Computed values

HfSr2Te4 (Pbam), (100)-oriented surface, 8.2 Å film by GGA-PBEsol => ionization energy 4.5 eV
SnPbMgSe3 (P3m1), Bi_Sn, 1 in 4 by HSE => calculated max. energy gap near E_F 0.316 eV, calculated E_gap (HOMO-LUMO) 0.000 eV
ordered Sn0.125Si0.875 (P2_1/m), Ga_Sn, 1 in 8 by r²SCAN => near-Fermi-level density of states (DOS, window half-width ≈ 0.4 eV) 0.113 states/eV per atom
Co7V (P-6m2), neutral vanadium on the cobalt site (site 2 of 3), 24-atom cell by r²SCAN (remark: doubtful) => near-Fermi-level density of states (DOS, window half-width ≈ 0.4 eV) 0.904 states/eV per atom, spin polarization ratio near the Fermi energy -45.56 %, net spin magnetic moment per cell 23.55 μ_B, largest single-site spin moment (m_max) 1.895 μ_B
ReGaSi (P4/nmm), (110) surface, 11.2 Å film by HSEsol => calculated energy gap 0.0 eV
L12 SnPt3 (Pm-3m), Ga_Sn, 1 in 8 by r²SCAN => ΔE_sub -0.3 eV
RuIr3 (I4/mmm) by r²SCAN => near-Fermi-level density of states (DOS, window half-width ≈ 0.4 eV) 0.853 states/eV per atom
SrRuGe3 (I4mm) by MACE-MPA-0 (machine-learned potential) => elastic constant C44 31.62 GPa, Poisson's ratio (Voigt–Reuss–Hill average) 0.328, v_L (polycrystal) 4.272 km/s, polycrystalline shear wave velocity 2.159 km/s, Θ_D (elastic) 261.3 K
Ni4PdSc5 (P4/mmm), (110)-oriented surface, 6.7 Å film by r²SCAN => avg. NN distance r_NN 2.640 Å, geometric slab thickness excluding atomic radii 4.601 Å, minimum atomic pair distance r_min 2.514 Å
NiSn2F6 (P-3) by LDA+U => m_h* (harmonic average over directions) 3.836 m_e, largest single-site spin moment (m_max) 1.758 μ_B
Na4UO5 (I4/m), (001) surface, 4.6 Å film by N12 => ionization energy 4.2 eV
gadolinium sesquisulfide (Gd2S3) (Pnma), (001)-oriented surface, 15.1 Å film by HSE12 => calculated energy gap 1.8 eV; vs experiment: bulk Gd2S3 (phase not stated): band gap = 2.55 eV
CdNaSbS3 (C2/c), (110)-oriented surface, 8.5 Å film by r²SCAN => ionization energy 5.0 eV
Pd4WV (P4/mmm), (110)-oriented surface, 7.7 Å film by GGA-PBEsol => near-Fermi-level density of states (DOS, window half-width ≈ 0.2 eV) 1.031 states/eV per atom
Au2Ag3Zn6 (C2/m), (100) surface, 12.5 Å film by GGA-PBEsol => γ_surf 0.9 J m-2
AlIn4N3P2 (R3m) by GGA-PBEsol => near-Fermi-level density of states (DOS, window half-width ≈ 0.2 eV) 0.070 states/eV per atom
magnesium germanium nitride (MgGeN2) (P2_1/c) by HSE => lattice parameter a 5.510 Å, lattice parameter b 6.485 Å, lattice parameter c 5.507 Å, density ρ 4.221 g cm⁻³, avg. NN distance r_NN 1.899 Å, angle β between the conventional lattice vectors a and c 92.02 °; vs experiment: MgGeN2 (Pna21): density = 4.41 g/cm³ (X-ray density, X-ray powder diffraction)
AgYSe2 (P-42_1m), (100)-oriented surface, 9.9 Å film by r²SCAN => CBM depth below vacuum 4.4 eV
Mn3NaO6 (C2/m), (010)-oriented surface, 12.6 Å film by SOGGA => net spin moment 0.9 μB/atom
ordered In0.5Al0.5Ag3 (P4/mmm) by TPSS => reflectance R at λ = 589 nm 78.38 %, extinction coefficient κ (λ = 589 nm) 3.962, refractive index at 193 nm 1.043, extinction coefficient κ (λ = 193 nm) 1.485
delafossite CuYO2 (R-3m), Nb_Cu, 14.3% Nb by DD-RSH-CAM => net spin magnetic moment per cell 2 μ_B
GaLuO3 (R-3c) by HSE => threshold energy for strong absorption (10 per micrometer) 6.537 eV, reflectance R at λ = 589 nm 12.05 %, refractive index at 589 nm 2.063, extinction coefficient κ (λ = 589 nm) 0.000, refractive index at 193 nm 2.576, extinction coefficient κ (λ = 193 nm) 0.123
magnesium indium selenide (MgIn2Se4) (I-42m), (101)-oriented surface, 20.7 Å film by HSE12 => ionization energy 6.7 eV
BiPt2SbSe2 (Pm) by BEEF-vdW => cell volume per atom 24 Å³/atom
SnSr2Sb2 (P4/mbm), neutral Sb_Sn, 30-atom cell by GGA-PBEsol => near-Fermi-level density of states (DOS, window half-width ≈ 0.4 eV) 0.517 states/eV per atom
PdMoTiZr (F-43m) by SevenNet-0 (machine-learned potential) => ΔE_f -0.4 eV atom⁻¹
PdPtGe (P4/nmm), (100) surface, 5.7 Å film by r²SCAN (remark: doubtful) => near-Fermi-level density of states (DOS, window half-width ≈ 0.2 eV) 0.427 states/eV per atom
Ga2MnTa3C2 (P3m1) by r²SCAN => lattice parameter a 3.094 Å, lattice parameter c 13.20 Å
ordered Sn0.5Ge2Si0.5N4 (I-4), neutral V_Ge, 28-atom cell by TM => net spin magnetic moment per cell 4 μ_B, largest single-site spin moment (m_max) 0.534 μ_B
Ni3Co (P4/mmm), (110)-oriented surface, 5.2 Å film by vdW-DF2 (remark: doubtful: it includes the strain energy of another functional's geometry) => γ_surf 2.0 J m-2
LaO2 (Immm), (100)-oriented surface, 11.1 Å film by SG4 => ionization energy 3.4 eV
ordered InP0.4Sb0.6, slab cut parallel to the (010) plane, about 9 Å thick (on the ordered crystal's own axes), with Al for the outermost In by GGA-PBEsol => near-Fermi-level density of states (DOS, window half-width ≈ 0.2 eV) 0.492 states/eV per atom